{"compound": "Ga3AlAs2P2", "space_group": "Cm", "system": "(010) face, 9.8 Å slab", "method": "optB88-vdW", "conduction band minimum below the vacuum level [eV]": 4.43}
{"compound": "WMoO6", "space_group": "Pm", "system": "sheet, 2-layer-thick film", "method": "r²SCAN", "remark": "doubtful", "conduction band minimum below the vacuum level [eV]": 8.11}
{"compound": "SnGeO4", "space_group": "I-4m2", "system": "(100) face, 3.9 Å slab", "method": "HSE06@PBE", "conduction band minimum below the vacuum level [eV]": 4.97}
{"compound": "BaHfO2", "space_group": "R3m", "system": "(11-20) surface, 7.3 Å film", "method": "GGA-PBEsol", "conduction band minimum below the vacuum level [eV]": 2.28}
{"compound": "Sb2S3", "space_group": "R-3m", "system": "sheet, 3 layers", "method": "LDA", "conduction band minimum below the vacuum level [eV]": 5.48}
{"compound": "GaAlP2", "space_group": "Pmn21", "system": "(100) face, 7.7 Å slab", "method": "LDA", "conduction band minimum below the vacuum level [eV]": 4.10}
{"compound": "CdGeI4", "space_group": "Pm", "system": "sheet, 3 layers", "method": "LDA", "conduction band minimum below the vacuum level [eV]": 4.32}
{"compound": "ZnSnI5Br", "system": "sheet", "method": "GGA-PBEsol", "remark": "doubtful", "conduction band minimum below the vacuum level [eV]": 5.15}
{"compound": "Mg2Zn2S3Se", "space_group": "P3m1", "system": "(11-20) surface, 5.9 Å film", "method": "GGA-PBEsol", "conduction band minimum below the vacuum level [eV]": 3.30}
{"compound": "beta-Y2Si2O7", "space_group": "C2/m", "system": "(110) surface, 16.3 Å film", "method": "HSE06@PBE", "conduction band minimum below the vacuum level [eV]": 1.75}
{"compound": "TlYS2", "space_group": "R-3m", "system": "(11-20) surface, 5.9 Å film", "method": "HSE06@PBE", "conduction band minimum below the vacuum level [eV]": 2.85}
{"compound": "CdInAlO4", "space_group": "R3m", "system": "(11-20) face, 6.6 Å slab", "method": "GGA-PBE", "conduction band minimum below the vacuum level [eV]": 4.59}